Calculated properties

r²SCAN molecular dynamics predicts that one impact of a neutral 25 eV C atom on bare Si(100), with buckled dimers (p(2×2)) (incident along the normal, on a line that passes 1.79 Å from Si at the top and 0.84 Å from Si 1.4 Å below the top, slab at 0 K, depths below the host's highest atom, negative above it) (remark: one trajectory, not a mean) has an E<sub>kin</sub> of the slab at 0.4 fs of 0.00 eV, an E<sub>kin</sub> of the slab at 3.6 fs of 0.00 eV, an E<sub>kin</sub> of the slab at 6.6 fs of 0.01 eV, an E<sub>kin</sub> of the slab at 9.7 fs of 0.03 eV, an E<sub>kin</sub> of the slab at 12.6 fs of 0.04 eV and an E<sub>kin</sub> of the slab at 15.6 fs of 0.06 eV.